{"compound": "tetragonal ordered Cd0.5Zn0.5O", "space_group": "P-4m2, No. 115", "system": "ε_[100] = +0.75%, uniaxial", "method": "DFT (LDA)", "cell volume per atom [Å^3/atom]": 13.4}
{"compound": "YVF7", "space_group": "P21/m", "method": "DFT-r2SCAN", "highest spin magnetic moment among all atomic sites [μ_B]": 0.970}
{"compound": "tetragonal ordered PbTi0.5Hf0.5O3", "space_group": "P4/mmm, No. 123", "method": "DFT-PBEsol", "hole effective mass (harmonic mean over directions) [m₀]": 0.424}
{"compound": "hexagonal LaAgZn", "space_group": "P-6m2, No. 187", "method": "DFT-r2SCAN", "density of states within about 0.2 eV of the Fermi energy [states/eV per atom]": 0.668}
{"compound": "cubic PrCrO3 (praseodymium orthochromite)", "space_group": "Pm-3m, No. 221", "method": "DFT-PBEsol", "remark": "doubtful", "density of states within about 0.4 eV of the Fermi energy [states/eV per atom]": 1.415}
{"compound": "Au2BiScO4", "space_group": "P-3m1", "method": "DFT-HSE06", "computed band gap E_g [eV]": 2.23}
{"compound": "WTeO6", "space_group": "Fm-3m", "method": "DFT-PBEsol", "density ρ [g/cc]": 6.273, "mean nearest-neighbour distance [Å]": 1.889, "unit cell dimension a [Å]": 7.556}
{"compound": "KVW2O9", "space_group": "Cmmm", "method": "PBE+U", "magnetic moment [μB/atom]": 0.00}